DFT results

1. vacant O site near the boundary between non-crystalline Al<sub>2</sub>O<sub>3</sub> and non-crystalline InGaZn<sub>4</sub>O<sub>7</sub>, 0.2 angstroms inside the InGaZn<sub>4</sub>O<sub>7</sub> (amorphous) from interface 2: r2SCAN (remark: one site in one model; one charge is only metastable; the glass itself may hold the carrier; the same calculation in HSE06 missed its lab check) +1/0 CTL referenced to the VBM of amorphous InGaZn<sub>4</sub>O<sub>7</sub> 1.37 eV
2. V_O–N complex near the a-HfO<sub>2</sub>/a-InGaZn<sub>4</sub>O<sub>7</sub> interface, 1.0 angstroms inside the HfO<sub>2</sub> (amorphous) from interface 1: HISS (remark: one site in one model; the glass itself may hold the carrier; includes a wider rearrangement of the stack; the same calculation in HSE06 missed its lab check) +2/+1 CTL referenced to the VBM of amorphous InGaZn<sub>4</sub>O<sub>7</sub> 2.61 eV, +1/-1 CTL referenced to the VBM of amorphous InGaZn<sub>4</sub>O<sub>7</sub> 2.74 eV